DFT results

| Formula | Symmetry | Case | Functional | Remark | Result |
|---|---|---|---|---|---|
| W2C | P-31m | (0001) surface, ending in half a plane of C over 3 W | r²SCAN | - | direction-averaged surface stress (tensile positive) 2.3 N/m |
| tellurite (TeO₂) | - | (106)-oriented surface, terminated by 0.5 O (out of TeO) over Te₀.₅O₀.₅ (out of TeO₂), a half-occupied layer of O, 0.5 O (out of TeO₂), 0.5 Te (out of TeO), a half-occupied layer of TeO, a half-occupied layer of TeO₂, a half-occupied layer of O, a half-occupied layer of O, a half-occupied layer of TeO₂, a half-occupied layer of TeO, Te₀.₅O (out of TeO), TeO₁.₅ (out of TeO₂), O, a half-occupied layer of O, Te₀.₅O₁.₅ (out of TeO₂), TeO₀.₅ (out of TeO) and TeO, from the bulk band edges | r²SCAN+rVV10 | - | E_vac − E_CBM 3.57 eV |
| Gd3MnI3 | P21/m | (100) surface, ending in I over I and Gd | r²SCAN+rVV10 | - | on-site magnetic moment μ of the outermost Gd atoms 7.36 μ_B; on-site magnetic moment μ of the outermost Mn atoms 3.42 μ_B |
| GaN | - | Cd–B defect pair (Cd_Ga–B_Ga) | r²SCAN | - | relative energy of the most stable configuration found at 4.5 Å separation (q = -1, closest pair set to zero) 0.22 eV |
| orthorhombic Cs₂SO₄ | Pnma, #62 | Ca-for-Cs substitution (Ca_Cs), Wyckoff 4c, x = 0.33, y = 0.25, z = 0.91 | r²SCAN with HSE06 band edges | further charges may be stable | donor level (1+/0) above Ev 5.22 eV; donor level (1+/0) below Ec 1.80 eV |
| trigonal Li₂PaBr₆ | P-31m, #162 | - | r²SCAN+rVV10 | - | saturation magnetic polarisation Js 0.045 T |
| Li4Ta3NbO12 | R3 | neutral Li vacancy, site 3a at 0 0 0.25, Li-rich | r²SCAN | - | E_form 5.52 eV |
| (10-10) hexagonal UCoGa surface | P-62m, #189 | terminated by a half-occupied layer of UCoGa over Ga | r²SCAN | - | vacuum work function 3.60 eV |
| cubic MgZn₃S₄ | P-43m, #215 | Zn antisite on the Mg site (Zn_Mg), at the allowed chemical potentials that minimize its formation energy | r²SCAN with HSE06 band edges | Its formation energy is below zero at every Fermi level, so either the crystal takes up this defect in bulk, or a competing phase that would limit it isn't listed | midgap formation energy -0.11 eV |
| (110) orthorhombic Ba₂Sc₂O₅ surface | Pbam, #55 | terminated by O over BaSc, from the bulk band edges | HSE06 | - | IP 5.08 eV |
| RbMoO3(IO3) | Pna21 | Ba on Rb's site | r²SCAN with HSE06 band edges | further charges may be stable | donor level (1+/0) above Ev 2.90 eV; donor level (1+/0) below Ec 0.86 eV |
| monoclinic Cu₆Zn₃Sn₃Se₄S₈ | Cm, #8 | N-for-S substitution (N_S), Wyckoff site 2a, x = 0.03, y = 0, z = 0.08 | r²SCAN with HSE06 band edges | - | acceptor level (0/1-) above Ev 0.05 eV; acceptor level (0/1-) below Ec 0.88 eV |